First-principles data

B2GP-PLYP-D3(BJ)//ωB97X-D3(BJ) gives the gas-phase dissociative electron attachment e⁻ + Sn(NEtMe)3 → Sn(NEtMe)2 + NEtMe⁻ (remark: not checked against measurements) a thermochemical onset at 0 K of 0.16 eV. ωB97M-V//ωB97X-D3(BJ) predicts that the gas-phase dissociative ionization e⁻ + SiEtF → SiEt⁺ + F + 2 e⁻ (remark: not checked against measurements) has a thermochemical onset at 0 K of 12.95 eV.